Li4H8O4BrCl3 in Pm
functional: PBE+D2
remark: doubtful: it includes the strain energy of another functional's geometry
energy of mixing from LiH2OCl and LiH2OBr in the Cmcm structure: 2.680 meV/atom